Computed values

When cobalt incorporated on the silicon sublattice (site 2 of 2) in pseudowollastonite-type strontium metasilicate (1 in 6) is calculated with DFT (r2SCAN), the substitution energy E_sub is 7.3 eV.
When YNiAu intermetallic (space group P2₁/c) is calculated with rVV10 (remark: doubtful: it includes the strain energy of another functional's geometry), the E_form is -0.6 eV/atom.
We ran DFT (PBEsol) on the (010) facet of niobium vanadium carbide NbV₂C (space group Cmcm) (8.8 Å film) and found that its work function is 4.0 eV.
We ran SG4 on the (112̄0) facet of lutetium lanthanum oxide LuLaO₂ (space group R3̄m) (10.1 Å film) (remark: doubtful: it includes the strain energy of another functional's geometry) and found that its surface formation energy is 1.5 J/m^2.